1. ordered In0.6Al0.4As0.8Sb0.1P0.1 (P1): PBEsol+D3(BJ) me* 0.04 mₑ
2. rutile VO2 (P42/mnm), (001) surface, 5.7 Å film: r²SCAN density of states within about 0.2 eV of the Fermi energy 0.387 states/eV per atom, spin polarisation of the electronic states near the Fermi level 100 %, maximum local spin moment 0.901 Bohr magnetons
3. anti-NiAs-type NNb, (10-10) surface, thickness t = 7.7 Å: GGA-PBE electron work function 3.57 eV; vs expt.: NNb (phase not stated): work function 3.92 eV
4. spinel N4Sn3 (Fd-3m), tin-site indium (4-fold site), site fraction 1/12: GGA-PBEsol maximum local spin moment 0.094 Bohr magnetons
5. ordered Cd0.25Zn0.75S0.5Se0.5 (Cmm2): PET-OMat-S (machine-learned potential) atomic volume 23.3 Å³/atom
6. BaCdOSe (Pm): MACE-MPA-0 (machine-learned potential) atomic volume 25.3 Å³/atom
7. laurionite-type BrHOPb, (100) surface, thickness t = 10.9 Å: HSE06@PBE CBM depth below vacuum 3.49 eV
8. ordered PdSn0.5Ge0.5 (Pmn2_1), (100) surface, thickness t = 7.1 Å: GGA-PBE (remark: doubtful) density of states within about 0.2 eV of the Fermi energy 0.424 states/eV per atom
9. arsenopyrite AsFeS, (010) surface, thickness t = 5.6 Å: GGA-PBEsol (remark: doubtful) E_vac − E_VBM 5.01 eV
10. CoRuSi2 (P2_1), (001) surface, thickness t = 9.1 Å: GGA-PBEsol electron work function 4.57 eV
11. ordered Mg0.5Cd0.5S (P3m1), neutral cadmium on the magnesium site, relative to the pure elements, supercell of 36 atoms: GGA-PBEsol E_f 1.59 eV
12. Hf3O8V (C2/m): SevenNet-l3i5 (machine-learned potential) atomic volume 12.1 Å³/atom
13. CNNb2 (Pm), carbon-site oxygen (site 1 of 3), site fraction 1/6: GGA-PBEsol a-axis length 4.433 angstrom, length of lattice vector b 4.400 angstrom, cell length c 7.023 angstrom, ⟨d⟩ from the doped site to its 6 NNs 2.344 angstrom, lattice volume change on a per-atom basis 0.456 %
14. NaFeAs, (100) film, about 8 Å thick (on the ordered crystal's own axes): revPBE net magnetization 0.42 μB per atom
15. C, substitutional phosphorus impurity in a sheet, dopant: P, 12.5%: GGA-PBE (remark: doubtful: the moment doesn't fit the electron count, so bands are partly filled on this k-mesh) total magnetization of the cell 0.755 Bohr magnetons, maximum local spin moment 0.080 Bohr magnetons
16. Ta2As3P (Cm), (010) surface, 10.0 Å film: HSEsol calculated band-gap energy 0.00 eV
17. MgNi2O3 (P-3m1), (10-10) surface, 7.7 Å film: GGA-PBEsol (remark: doubtful) electron work function 4.91 eV
18. CoCu (P-6m2), (11-20) surface, thickness t = 4.9 Å: GGA-PBEsol mean nearest-neighbour distance 2.349 angstrom, slab thickness d between the centres of the outermost atoms 3.659 angstrom, shortest interatomic distance d_min 2.297 angstrom
19. AlN3Sc2 (C2/m), (100) surface, thickness t = 9.2 Å: r²SCAN (remark: doubtful: it includes the strain energy of another functional's geometry) specific surface energy 3.08 J/m2
20. AgCaZn (C2/m): PET-OMat-S (machine-learned potential) E_form -0.33 eV/atom
21. Cs2O (R-3m), (11-20) surface, thickness t = 6.4 Å: GGA-PBE E_vac − E_VBM 2.26 eV
22. GaInO4Zn (R3m), (11-20) surface, thickness t = 6.7 Å: r²SCAN E_vac − E_VBM 6.51 eV
23. Ba2O9SnSrZr2 (Cmmm): GGA-PBEsol E_form -3.20 eV/atom
24. C15 Laves phase BaPd2 (Fd-3m), palladium-site gold, site fraction 1/16: RPBE (remark: doubtful) density of states within about 0.4 eV of the Fermi energy 0.342 states/eV per atom
25. AsCrFe (P4/nmm): MACE-MPA-0 (machine-learned potential) E_form -0.06 eV/atom
26. L10 PdNi (P4/mmm), (110) surface, 11.3 Å film: GGA-PBE (remark: doubtful: it includes the strain energy of another functional's geometry) specific surface energy 1.68 J/m2
27. ordered In0.5Ga0.5Se0.5Te0.5, neutral selenium on the tellurium site in a sheet, 36-atom simulation cell: GGA-PBEsol (remark: doubtful) CBM depth below vacuum 4.47 eV
28. Al5P3As2 (R3m): MACE-MPA-0 (machine-learned potential) (remark: without LO-TO splitting) highest Γ-point phonon frequency 435 cm-1
29. ordered WS0.5Se1.5 (P3m1): BLYP calculated widest band gap in the vicinity of the Fermi level 0.840 eV, calculated electronic gap between occupied and empty levels 0.840 eV
30. alpha-ZrSi (Pnma), (010) surface, 3.8 Å film: r²SCAN (remark: doubtful: it includes the strain energy of another functional's geometry) specific surface energy 1.94 J/m2
31. zinc blende InP, (110) surface, thickness t = 4.2 Å: GGA-PBEsol CBM depth below vacuum 3.70 eV; vs expt.: electron affinity 4.38 eV (single crystal, (110) face, photoelectric threshold minus gap)
32. ordered Mg0.75Zn0.25Se0.75S0.25 (P4/mmm): SevenNet-l3i5 (machine-learned potential) (remark: doubtful: the cell and its end members may not have kept one structure) energy of mixing ΔE_mix (reference states: Mg3ZnS4 and Mg3ZnSe4, both in space group Pm-3m) 18.06 meV per atom